When an isolated sheet of monoclinic SnZrS<sub>4</sub> (C2/m) (2 layers) is calculated with HISS, the calculated minimum direct energy gap is 2.677 eV and the reciprocal of the direction-averaged inverse hole effective mass is 0.363 m₀.